Calculated properties

## Cs3KCl4 [Pm-3m]
DFT (PBE) results
ΔHf: -2.0 eV/atom